DFT results

[r2SCAN+rVV10] Co(0001)/LaOBr(001) (remark: this method failed a lab check: a work of adhesion's change between two substrates): work of separation = 0.500 J/m², work of adhesion (at most twice the metal's surface energy) = 0.503 J/m², contact angle = 143 degrees
[r2SCAN+rVV10] F-43m SiC(100) on P42/mnm SnO2(100), fit 2: work of separation = 3.43 J/m², shortest distance across = 1.49 Å, interface dipole = 0.645 eV
[r2SCAN+rVV10] P6222 TaGe2(10-10) on P-1 HfZrO4(101) [baddeleyite (-101)] (remark: this method failed a lab check: work of separation): work of separation = 1.90 J/m²
[r2SCAN+rVV10] Pm-3m SmRh(100) on Im-3m Mo(100): work of separation = 4.50 J/m², shortest distance across = 2.47 Å, contact potential = 0.232 eV